Computed values

## amorphous InGaZnO4 cooled from the melt at 270 K/ps, Ga atom (bonded to 4 O; 3.87 Å from the defect) at an O vacancy holding two H (charge +2; as one H on metal and a hydroxyl; the missing O was bonded to 1 In, 1 Ga and 2 Zn; nearest metals Ga at 1.8 Å, In at 2.1 Å, Zn at 2.4 Å, Zn at 2.5 Å and In at 3.5 Å)
HSE06 on r2SCAN geometries results
remark: such values missed their lab check; a learned potential made the glass
gallium-71 quadrupolar coupling C_Q: 11.0 MHz